monoclinic ZrO2 (P21/c), interstitial H next to interstitial H, charge -1, spin 1/2, about C1 symmetry, nucleus: Zr with 7 O at 2.05 to 2.28 Å, 5.72 Å from the atom with the most spin | r2SCAN on HSE06 geometries (remark: hardly checked against measurements for such a metal; this charge is never the stable one; much of the isotropic part may be the PAW potential's error; the isotropic part is numerically unsure by about 3 MHz; the orbital term is left out, and may be large; the isotropic part lacks core polarization; in a test radical the isotropic part was over 25% off the all-electron value) | isotropic component of the ⁹¹Zr hyperfine tensor -5.13 MHz